Computed values

PBEsol+D3(BJ) predicts that Cd2OS [P3m1] (at 2 GPa) has a lowest zone-centre optic mode frequency (negative when imaginary) of 24.01 1/cm.

HSE06+D3(BJ) predicts that PtSnTe3S [P3m1] (+1% uniaxial strain along [11-20]) has a lowest zone-centre optic mode frequency (negative when imaginary) of 42.47 1/cm.